[DFT-HSE06] indium aluminum nitride In3AlN4 (#215), under biaxial strain of +2% in the (001) plane: calculated E_gap = 1.41 eV
[vdW-DF-cx] Pt-In compound PtIn2 (#140): calculated E_gap = 0.00 eV
[HSE12] Ir-Ga compound Ir3Ga (#65): calculated E_gap = 0.00 eV
[DD-PBE0] potassium thallium vanadium selenide K2TlVSe4 (#121), ε_[001] = +1%, uniaxial: calculated E_gap = 2.45 eV
[revPBE0] Mg3Zn3S2Se4 (#8), ε_[010] = -1%, uniaxial: calculated E_gap = 3.75 eV
[DFT-HSE06] VMoSi2 (Pmm2): calculated E_gap = 0.00 eV
[DFT-HSE06] 4H-zinc sulphide (#186), ε_[0001] = +0.5%, uniaxial: calculated E_gap = 3.28 eV [experimental value: unstrained ZnS (4H, P63mc): band gap = 3.85 eV]
[DFT-HSE06] Cs4AuI2Cl (P2/m): calculated E_gap = 4.04 eV
[DFT-HSE06] LuZnPO (#166), fixed LaZnPO cell: calculated E_gap = 1.50 eV
[DFT-PBEsol] Ga4SiO8 (#12), (001) in-plane biaxial strain of +4.5%, no out-of-plane cell relaxation: calculated E_gap = 1.82 eV
[MGGAC] Cs2KRbAu2P2 (#6): calculated E_gap = 1.26 eV
[DFT-HSE06] scandium gallium aluminum nitride ScGaAlN3 (#156), under biaxial strain of +1.5% in the (0001) plane: calculated E_gap = 2.54 eV
[M05] K3HCl2 (#164), ε_[11-20] = +1.5%, uniaxial: calculated E_gap = 5.57 eV
[vdW-DF3-opt2] Ge3Si (#51) (remark: doubtful: the gap is so narrow that the bands may be crossed or inverted): calculated E_gap = 0.11 eV
[HSE12s] TiMoSi4C6 (#25): calculated E_gap = 0.00 eV
[DFT-r2SCAN] Y-Ru-Zn compound Y2Ru2Zn (#71), +3.6% [010]/[100] shear strain: calculated E_gap = 0.00 eV